2H-AlN, $\mathrm{Mn_{Al}}$, charge 0, spin 2, about C3v symmetry, nucleus: Al with 4 N at 1.89 to 1.92 Å, 4.93 Å from the atom with the most spin by HSE06 → ²⁷Al C$_{Q}$ 2.79 MHz, η$_{Q}$ 0.00, N↑ − N↓ in the atom's Voronoi cell 0.000 electrons
sapphire (Al$_{2}$O$_{3}$), $\mathrm{C_{Al}}$-$\mathrm{La_{Al}}$ associate, charge 0, spin 1/2, about C1 symmetry, nucleus: Al with 6 O at 1.83 to 1.98 Å, 2.67 Å from the atom with the most spin by r²SCAN on HSE06 geometries → ²⁷Al C$_{Q}$ 1.23 MHz, N↑ − N↓ in the atom's Voronoi cell 0.009 electrons
bixbyite Y$_{2}$O$_{3}$, $\mathrm{Al_{Y}}$-$\mathrm{Al_{Y}}$ associate, charge +1, spin 1/2, on the Y site with 6 O at a mean 2.28 Å and the Y site with 6 O at a mean 2.28 Å, about C1 symmetry, nucleus: Al with 4 O at 1.82 to 1.88 Å, part of the defect, 3.02 Å from the atom with the most spin by r²SCAN on HSE06 geometries (remark: a lower, rearranged state exists) → ²⁷Al C$_{Q}$ -4.91 MHz, N↑ − N↓ in the atom's Voronoi cell -0.005 electrons
ZrSiO4 (space group I41/amd), Al on Si's site next to a vacancy of O, charge 0, spin 1/2, about Cs symmetry, nucleus: Al with 3 O at 1.71 to 1.72 Å, part of the defect and with the most spin by HSE06 → ²⁷Al C$_{Q}$ 14.5 MHz, η$_{Q}$ 0.83, N↑ − N↓ in the atom's Voronoi cell 0.395 electrons, PAW-sphere s spin population of the atom 0.032 electrons, p contribution to the site's PAW-sphere spin magnetisation 0.059 electrons, integrated d spin density inside the atomic PAW sphere 0.013 electrons
β-Ga2O3 (space group C2/m), Al on Ga's site next to Li on Ga's site, charge -1, spin 1/2, on the Ga site with 4 O at a mean 1.84 Å and the Ga site with 6 O at a mean 2.00 Å, about C1 symmetry, nucleus: Al with 6 O at 1.78 to 2.05 Å, part of the defect, 4.31 Å from the atom with the most spin by DD-PBE0 on HSE06 geometries → ²⁷Al C$_{Q}$ -7.86 MHz, N↑ − N↓ in the atom's Voronoi cell 0.000 electrons
polar orthorhombic HfO$_{2}$ (space group Pca2$_{1}$, no. 29), $\mathrm{Al_{Hf}}$-$\mathrm{Al_{Hf}}$ associate, charge -1, spin 1/2, about C1 symmetry, nucleus: Al with 6 O at 1.86 to 2.03 Å, part of the defect, 1.86 Å from the atom with the most spin by r²SCAN on HSE06 geometries (remark: this charge is never the stable one; the electron may be partly the host's own) → ²⁷Al C$_{Q}$ -6.26 MHz, N↑ − N↓ in the atom's Voronoi cell -0.009 electrons